DFT results

[HSE06] elemental silicon (Si), defect pair of a substitutional gold impurity and interstitial sodium (Au(Si)–Na(i)), charge +1, spin 1/2, about Cs symmetry, nucleus: Na with 9 Si at 2.52 to 2.84 Å and 1 Au at 2.68 Å, part of the defect, 4.47 Å from the atom with the most spin (remark: the ground state is unsure; the isotropic part lacks core polarization): ²³Na isotropic hyperfine coupling constant = 1.49 MHz, ²³Na axial hyperfine parameter b (with A∥ = a + 2b) = 0.59 MHz